formula; space group; case; theory; remark; result
m-HfO2(001)/a-SiO2 heterostructure; -; "O atom (bonded to 3 Hf at 2.04 to 2.13 Å; 2.6 Å from the defect's centre; 4.5 Å into the monoclinic HfO2 from the interface) at interstitial H (charge -1; 4.5 Å into the monoclinic HfO2 from the interface) in a stack"; HSE06 ΔSCF; "atoms' shifts narrowly missed their lab check; one small model of the interface"; O 1s binding energy shift with respect to the same atom without the defect -0.25 eV
InGaZnO4 quenched into the amorphous state at 270 K ps⁻¹; -; "Zn atom (bonded to 4 O; 3.51 Å from the defect) at an O vacancy holding two H (charge 0; as two H on metals; the missing O was bonded to 2 In and 1 Ga; nearest metals Ga at 1.8 Å, In at 2.3 Å, Zn at 2.8 Å, In at 2.9 Å and Zn at 3.5 Å)"; r2SCAN; "not checked against measurements; a learned potential made the glass; includes a lasting rearrangement of the glass; with the core hole its sign may differ"; "initial-state Zn 1s core-level shift (CLS) from the mean Zn binding energy in the defect-free film -0.35 eV; Zn 1s BE shift (initial state only, same atom, defective minus pristine) -0.16 eV"
gaseous CaO; -; name: calcium monoxide; ωB97X-D3(BJ); -; R_Ca–O 1.804 Å
bare α-Al2O3(0001); -; "surface O atom (bonded to 3 Al, and to Si of the adsorbate; level with the adsorbate-free surface's top heavy atom) beside reacted trisilylamine (split into H8NSi3 (on Al and O) and H (on Al)), coverage 0.73 per nm²"; r2SCAN+rVV10; other products may be lower; "smallest bond length d(O–Al) 1.88 Å; longest O–Al bond length 2.01 Å; bond length between surface O and adsorbate Si 2.02 Å"
Ta(NH)I4* decomposition to TaI4* and NH* over the N-terminated (10-11) facet of epsilon-TaN; -; -; RPBE//rev-vdW-DF2; -; reaction barrier measured from the adsorbed reactant 1.05 eV
gas-phase reaction TeCl(OtBu) → TeCl + OtBu; -; -; PBE0-D3(BJ); "not checked against measurements; spin-orbit coupling is treated only roughly"; "bond dissociation enthalpy (BDE) at 298 K 215.6 kJ mol⁻¹; entropy of reaction at 298 K and 1 bar 163 J/(mol K)"
Ru(0001), with a quarter layer of O in hcp hollows (2×2); -; reaction Ru(EtCp)2 → Ru(EtCp)* + EtCp* (Ru(EtCp)2 = bis(ethylcyclopentadienyl)ruthenium), 1.01 nm² cell, gas at 10 Pa; transition-state theory on r2SCAN+rVV10; "this method missed its lab check on sticking probabilities; a structure isn't fully relaxed; crowded by its periodic images; the product can fall back, so it assumes a further step that takes 1 s; the saddle may be that of another motion; with estimated vibrations"; "log10 of the net rate per site in s⁻¹ at 150 °C, ignoring competing reactions -6.9; log10 of the net rate per site in s⁻¹ at 250 °C, ignoring competing reactions -3.4; log10 of the net rate per site in s⁻¹ at 350 °C, ignoring competing reactions -4.4; log10 of the net rate per site in s⁻¹ at 450 °C, ignoring competing reactions -5.7"
gas-phase dissociation Mo(NtBu)(NH2)2⁺ → Mo(NH2)2 + NtBu⁺ (rearranged); -; -; ωB97M-V//ωB97X-D3(BJ); not checked against measurements; dissociation energy D_0 4.29 eV
aluminum nitride (AlN); P6_3mc; WZ phase, relaxed [2-1-10] tensile test, constant P = −2 GPa, σ and ε referenced to the hydrostatic state; HSE06 on r2SCAN geometries; not checked against measurements; ideal strength in tension, estimated at the strain where the r2SCAN stress peaks 37.2 GPa
hexafluoroacetylacetone (enol) adsorbed on Si(100)-(2×1), with one H on each dimer atom; -; coverage 0.85 per nm², intact; r2SCAN+rVV10; at best metastable, as a reacted form is lower in r2SCAN+rVV10; "adsorbate net charge from Bader analysis -0.04 e; adsorbate-induced shift of the vacuum level -0.04 eV"
GaP; -; technetium substitutional on gallium, total magnetization (μB): 0 for q = 0, 1 for q = -1; r2SCAN; this method missed its lab check; "acceptor ionization energy (0/−) 1.45 eV; transition level ε(0/−) measured down from the CBM 0.40 eV"
H2 on Mo(110) with 7.1 preadsorbed F atoms per nm²; -; lateral cell area: 1.12 nm²; r2SCAN+rVV10//rev-vdW-DF2; "the same calculation in rev-vdW-DF2 missed its lab check on clean surfaces; the layer rearranges into a higher form than its reference, and a lower one may exist"; adsorption energy, with more negative values meaning stronger binding -0.23 eV